We ran PBE on neutral Ru on the Ir site (Ru_{Ir}) (site 2 of 2) in Ir2 O8 Ru1 Ti1 (Pmmm, #47) (24 atoms per supercell) and found that its mean outward relaxation of the nearest neighbours around the defect is -0.006 angstrom and its displacement d_max of the most displaced host atom is 0.022 angstrom.